r²SCAN gives interstitial F at the coincidence interface of RuAl(110) with N-terminated TiN(111) (most stable interstitial site that displaces no host atom, one solute atom per 1.64 nm², matched at 13:21 surface cells, rotated by 11.3°, TiN strained by 1.7% and -1.2%) (remark: not checked against measurements; an idealized interface, with no sites tried inside the TiN; a lower, rearranged form isn't counted) a ΔE for moving the solute from an interstitial site in bulk RuAl to the segregation site (negative = downhill) of -1.70 eV.